DFT results

substitutional Al on the Rh site at the 52.2° Σ75 (3 4̄ 0)/(2 1̄1 10) asymmetric grain boundary in CsCl-type RhAl, most favorable arrangement found at an antisite density of 6.01 nm⁻² by RPBE (remark: not checked against measurements) => segregation energy from a substitutional site in bulk RhAl (negative if bound) (mean per antisite atom) -1.74 eV